Computed values

Crystal; Space group; Case; Method; Work function [eV]; experiment
bcc molybdenum (001) surface; -; 12.6 Å slab; optB88-vdW; 4.07; work function = 4.4 eV (single crystal, (001) face)
TiAu2; I4/mmm; (001) surface, 16.9 Å film; DFT (PBEsol); 5.22; -
fcc palladium (001) surface; -; 5.9 Å slab; rVV10; 5.38; Pd (Fm-3m): work function = 5.12 eV (given as chemical potential of solid metal)
carbon (C); -; two-dimensional (2D) nanosheet; DFT (PBE); 4.24; -
IrRu (11-20) surface; P-6m2; 6.8 Å slab; DFT (PBE); 4.69; -
RuAs; Pnma; (001) surface, 12.7 Å film; r2SCAN meta-GGA; 5.00; -
YAl2N3; P21/m; (100) surface, 5.6 Å film; DFT (PBE); 2.97; -
InLiO; P4/mmm; (110) surface, 6.4 Å film; DFT (PBE); 3.82; -